Computed values

1. monoclinic CoCu2 intermetallic [P2/m], (001) slab, 12.3 Å slab: PBEsol+DMFT largest paramagnetic-state d-shell local moment at long times 1.433 μ_B, largest instantaneous d-shell magnetic moment 1.751 μ_B, effective mass enhancement 3.769